Calculated properties

| formula | case | functional | remark | mixing energy relative to isostructural InTe and InS sheets [meV atom⁻¹] |
|---|---|---|---|---|
| In6TeS5 | sheet | PET-OMAD-S (machine-learned potential) | doubtful: the cell and its end members may not have kept one structure | 6.766 |
| In2TeS | sheet | r2SCAN | doubtful: it includes the strain energy of another functional's geometry | 13.25 |